Computed values

crystal; space group; case; method; phonon-limited resistivity at 77 K from the Ziman formula (r2SCAN, including any spin-orbit correction) [uOhm cm]
Hf₅NiSb₃; P6₃/mcm; -; the Boltzmann equation for a metal (r2SCAN, scaled by Ziman's formula, with PBEsol's spin-orbit correction); 9.35
Zr2SnC MAX phase; P63/mmc; -; the Boltzmann equation for a metal (r2SCAN, scaled by Ziman's formula, with PBEsol's spin-orbit correction); 2.70
Ca₂Pt₂Ge; C2/c; -; the Boltzmann equation for a metal (r2SCAN, scaled by Ziman's formula, with PBEsol's spin-orbit correction); 8.96
TaAl₂; I4₁/amd; spin-orbit: if heavy; the Boltzmann equation for a metal (r2SCAN, scaled by Ziman's formula, with PBEsol's spin-orbit correction); 7.00
HfCu₄Be; R3m; -; the Boltzmann equation for a metal (r2SCAN, scaled by Ziman's formula, with PBEsol's spin-orbit correction); 2.50
ScHf₃N; Pmn2₁; -; the Boltzmann equation for a metal (r2SCAN, scaled by Ziman's formula, with PBEsol's spin-orbit correction); 19.88
HfTi₂C₃; P3̄m1; spin-orbit: if heavy; the Boltzmann equation for a metal (r2SCAN, scaled by Ziman's formula, with PBEsol's spin-orbit correction); 0.68
AuCdSb; F4̄3m; -; the Boltzmann equation for a metal (r2SCAN, scaled by Ziman's formula, with PBEsol's spin-orbit correction); 5.75
ScTe; P63/mmc; -; the Boltzmann equation for a metal (r2SCAN, scaled by Ziman's formula, with PBEsol's spin-orbit correction); 14.51
ThSbTe; P4/nmm; -; the Boltzmann equation for a metal (r2SCAN, scaled by Ziman's formula, with PBEsol's spin-orbit correction); 6.61
B2 TaW; -; -; the Boltzmann equation for a metal (r2SCAN, scaled by Ziman's formula, with PBEsol's spin-orbit correction); 1.08
LuCu₄Be; P6̄m2; spin-orbit: if heavy; the Boltzmann equation for a metal (r2SCAN, scaled by Ziman's formula, with PBEsol's spin-orbit correction); 2.75
Hf₄AlP; P4/mcc; spin-orbit: if heavy; the Boltzmann equation for a metal (r2SCAN, scaled by Ziman's formula, with PBEsol's spin-orbit correction); 5.75
WAlSi; P3₂12; -; the Boltzmann equation for a metal (r2SCAN, scaled by Ziman's formula, with PBEsol's spin-orbit correction); 6.87
B2 W₀.₅Mo₀.₅; Pm3̄m; -; the Boltzmann equation for a metal (r2SCAN, scaled by Ziman's formula, with PBEsol's spin-orbit correction); 0.81
Hf₃ZrBN₃; Pm3̄m; -; the Boltzmann equation for a metal (r2SCAN, scaled by Ziman's formula, with PBEsol's spin-orbit correction); 2.33
Ti4TaC4; I4/m; -; the Boltzmann equation for a metal (r2SCAN, scaled by Ziman's formula, with PBEsol's spin-orbit correction); 2.89
Pd₃Te₂; Cmcm; -; the Boltzmann equation for a metal (r2SCAN, scaled by Ziman's formula, with PBEsol's spin-orbit correction); 9.69
HfZr₂N; C222₁; spin-orbit: if heavy; the Boltzmann equation for a metal (r2SCAN, scaled by Ziman's formula, with PBEsol's spin-orbit correction); 10.70
Sn₂Te₃; P3̄m1; -; the Boltzmann equation for a metal (r2SCAN, scaled by Ziman's formula, with PBEsol's spin-orbit correction); 15.71
AcCdIn; C2/m; -; the Boltzmann equation for a metal (r2SCAN, scaled by Ziman's formula, with PBEsol's spin-orbit correction); 14.46
Sc4GeTe3; R3m; spin-orbit: if heavy; the Boltzmann equation for a metal (r2SCAN, scaled by Ziman's formula, with PBEsol's spin-orbit correction); 8.37
RbPt₄Sn₁₂; Im3̄; -; the Boltzmann equation for a metal (r2SCAN, scaled by Ziman's formula, with PBEsol's spin-orbit correction); 17.36
SrLa2Te3; C2/m; spin-orbit: if heavy; the Boltzmann equation for a metal (r2SCAN, scaled by Ziman's formula, with PBEsol's spin-orbit correction); 9.76
Hf₂AlN MAX phase; -; spin-orbit: if heavy; the Boltzmann equation for a metal (r2SCAN, scaled by Ziman's formula, with PBEsol's spin-orbit correction); 2.46
CaPt₃Ge; P4mm; -; the Boltzmann equation for a metal (r2SCAN, scaled by Ziman's formula, with PBEsol's spin-orbit correction); 2.37
TlPb; R-3m; -; the Boltzmann equation for a metal (r2SCAN, scaled by Ziman's formula, with PBEsol's spin-orbit correction); 9.36
OsSi; Pm-3m; -; the Boltzmann equation for a metal (r2SCAN, scaled by Ziman's formula, with PBEsol's spin-orbit correction); 1.11
CaPtGe; Pnma; -; the Boltzmann equation for a metal (r2SCAN, scaled by Ziman's formula, with PBEsol's spin-orbit correction); 6.46
CaTa2Ru3; P4/mmm; -; the Boltzmann equation for a metal (r2SCAN, scaled by Ziman's formula, with PBEsol's spin-orbit correction); 4.16
TiWB2; Pmc21; spin-orbit: if heavy; the Boltzmann equation for a metal (r2SCAN, scaled by Ziman's formula, with PBEsol's spin-orbit correction); 1.16
MgAg₆Sn; P4/mmm; -; the Boltzmann equation for a metal (r2SCAN, scaled by Ziman's formula, with PBEsol's spin-orbit correction); 1.79